Computed values

1. Li₂SrGeS₄ (space group I4̄2m, tetragonal): PBEsol enthalpy of formation -1.28 eV/atom
2. Sn₂SiGe₃ (space group Cm, monoclinic): r2SCAN enthalpy of formation 0.06 eV/atom